First-principles data

harmonic transition-state theory on RPBE//rev-vdW-DF2 gives isomerization of the cyclic adsorbate cyclo[C(O)CCCHCHCH]* to ring-opened CCCHCHCHCO* on Ir(100) a log₁₀ of the forward rate constant kf (s⁻¹) at 200 °C of 6.1, a log₁₀ of the forward rate constant kf (s⁻¹) at 300 °C of 7.3, a log₁₀ of the forward rate constant kf (s⁻¹) at 400 °C of 8.2 and a decadic logarithm of the backward rate coefficient in s⁻¹ at 300 °C of 3.4.
harmonic transition-state theory on optB88-vdW//rev-vdW-DF2 predicts that the reaction Rh(hfac)(CO)2* + H* → Rh(CO)2* + Hhfac* on Rh(211) (Hhfac: hexafluoroacetylacetone (enol), hfac: hexafluoroacetylacetonate) (remark: the same calculation in rev-vdW-DF2 missed its lab check on barriers; only an estimate, as no saddle converged) has a log10 of the site-normalized forward rate constant in s⁻¹ at unit coverages, 200 °C of 3.2, a log10 of the site-normalized forward rate constant in s⁻¹ at unit coverages, 300 °C of 4.9, a log10 of the site-normalized forward rate constant in s⁻¹ at unit coverages, 400 °C of 6.2 and a log10 of the reverse rate constant in s⁻¹ at 300 °C, per site at unit coverages of 5.3.
harmonic transition-state theory on RPBE//rev-vdW-DF2 predicts that the decomposition of adsorbed cyclo[CH₂CH₂CHCHCH] to adsorbed cyclopentadiene and an adsorbed hydrogen atom on the Al/Ru-terminated (110) face of RuAl has a log₁₀ of the forward rate constant kf (s⁻¹) at 200 °C of 11.2, a log₁₀ of the forward rate constant kf (s⁻¹) at 300 °C of 11.4, a log₁₀ of the forward rate constant kf (s⁻¹) at 400 °C of 11.7 and a log10 of the reverse rate constant in s⁻¹ at 300 °C, per site at unit coverages of 7.6.
harmonic transition-state theory on rev-vdW-DF2 predicts that the reaction O3* → O2* + O* on Ru(0001) precovered with 5.9 Cl per nm² (1.02 nm² cell) (remark: this method missed its lab check on clean surfaces' barriers; an adsorbed state may be short-lived; it may split as it lands; no saddle, as the path falls straight to the products) has a log₁₀ of the forward rate constant kf (s⁻¹) at 200 °C of 13.0, a log₁₀ of the forward rate constant kf (s⁻¹) at 300 °C of 13.0 and a log₁₀ of the forward rate constant kf (s⁻¹) at 400 °C of 12.9.
harmonic transition-state theory on optB88-vdW//rev-vdW-DF2 predicts that the reaction (CH3)3CNH2* → (CH3)3CNH* + H* on Mo(110) precovered with 2.9 (CH3)3CN per nm² (1.75 nm² cell) (remark: the same calculation in rev-vdW-DF2 missed its lab check on clean surfaces' barriers; may be too fast, as any rise to the separated fragments isn't counted) has a log₁₀ of the forward rate constant kf (s⁻¹) at 200 °C of 5.3, a log₁₀ of the forward rate constant kf (s⁻¹) at 300 °C of 6.6, a log₁₀ of the forward rate constant kf (s⁻¹) at 400 °C of 7.6 and a log10 of the unblocked reaction probability per gas-surface encounter at 300 °C (no blocking by the layer) of -6.8.
harmonic transition-state theory on rev-vdW-DF2 gives the reaction cyclo[C(CH2CH3)(SiH)CHCHCHCH]* → (EtCp)* + SiH* on Co/Si-terminated CoSi2(110) (remark: this method missed its lab check on barriers) a log₁₀ of the forward rate constant kf (s⁻¹) at 200 °C of 8.0, a log₁₀ of the forward rate constant kf (s⁻¹) at 300 °C of 9.0, a log₁₀ of the forward rate constant kf (s⁻¹) at 400 °C of 9.8 and a log10 of the reverse rate constant in s⁻¹ at 300 °C, per site at unit coverages of 3.7.
harmonic transition-state theory on r²SCAN+rVV10//rev-vdW-DF2 gives the reaction Al(iPr-amd)(CH₃)₂* → Al(CH₃)₂* + iPr-amd* on Al-terminated Ni₂Al₃(10-11) (iPr-amd: N,N'-diisopropylacetamidinate) (remark: the same calculation in rev-vdW-DF2 missed its lab check on barriers; the saddle has no imaginary mode on a rigid slab; the barrier may be far too high, as the path may not begin at the reactant's lowest pose; the saddle is mainly another motion than the bond's breaking) a log₁₀ of the forward rate constant kf (s⁻¹) at 200 °C of 7.1, a log₁₀ of the forward rate constant kf (s⁻¹) at 300 °C of 8.3, a log₁₀ of the forward rate constant kf (s⁻¹) at 400 °C of 9.1, a log10 of the reverse rate constant in s⁻¹ at 300 °C, per site at unit coverages of 3.0 and a log10 of the reactive sticking coefficient at 300 °C of 0.0.